Computed values

When 1,4-di-tert-butyl-1,4-diazabutadiene adsorbed on α-cristobalite SiO2(101) with 4.9 single silanols per nm² (0.61 intact molecules per nm²) is calculated with RPBE-D3//r2SCAN+rVV10 (remark: the same calculation in r2SCAN+rVV10 missed its lab check), the binding energy to the surface (negative if bound) is -1.05 eV.
We ran HSE06-D3//r2SCAN+rVV10 on SiH3(NEt2) adsorbed on Si(100)-(2×1), with one H on each dimer atom (0.85 intact molecules per nm²) (remark: not checked against measurements) and found that its binding energy to the surface (negative if bound) is -0.59 eV.
When AlMe3 adsorbed on bare monoclinic HfO2(001) (0.95 intact molecules per nm²) is calculated with rev-vdW-DF2//r2SCAN+rVV10 (remark: not checked against measurements; counts from the monomer, though the vapour can be largely dimers; the surface is metastable, as it has a lower form; at best metastable, as a reacted form is lower in r2SCAN+rVV10), the binding energy to the surface (negative if bound) is -1.98 eV.
We ran RPBE-D3//r2SCAN+rVV10 on CHF3 adsorbed on amorphous Al2O3 with 7.2 F per nm² (coverage 0.90 per nm², intact) (remark: not checked against measurements; one small patch, and a learned potential made the glass; the surface is metastable, as it has a lower form) and found that its binding energy to the surface (negative if bound) is -0.51 eV.